Computed values

Crystal & Symmetry & Functional & Atomic volume [Å3/atom] \\
\hline
tetragonal AgCd2TlS4 & I-42m, no. 121 & MACE-MPA-0 (machine-learned potential) & 26 \\